First-principles data

β-ZrF4(-111), reaction Zr* + 4 F* + 3 Hacac(g) → Zr vacancy + ZrF(acac)3(g) + 3 HF(g) at a top Zr atom (originally bonded to 6 F), 1.80 nm² cell by rev-vdW-DF2//r²SCAN+rVV10 (remark: r2SCAN+rVV10 missed its lab check on which materials etch) → net reaction energy per atom removed 2.12 eV
(100) HfF4, reaction Hf* + 4 F* + 4 H2(g) → Hf vacancy + HfH4(g) + 4 HF(g) at a top Hf atom (originally bonded to 6 F), simulation cell with a 1.52 nm² cross-section parallel to the surface by HSE06-D3(BJ)//r²SCAN+rVV10 (remark: r2SCAN+rVV10 missed its lab check on which materials etch) → net reaction energy per atom removed 12.04 eV
α-AlF3(01-12) with one extra AlF3 formula unit, reaction Al* + 3 F* + NMe3(g) → AlF3(NMe3)(g) at the added Al atom (originally bonded to 5 F), simulation cell with a 1.92 nm² cross-section parallel to the surface by HSE06-D3(BJ)//r²SCAN+rVV10 (remark: not checked against measurements) → net reaction energy per atom removed 1.19 eV
(111) CaF2, reaction Ca* + 2 F* + 2 SiCl4(g) → Ca vacancy + CaCl2(g) + 2 SiFCl3(g) at a top Ca atom (originally bonded to 7 F), simulation cell with a 1.52 nm² cross-section parallel to the surface by r²SCAN+rVV10 (remark: this method missed its lab check on which materials etch) → net reaction energy per atom removed 5.01 eV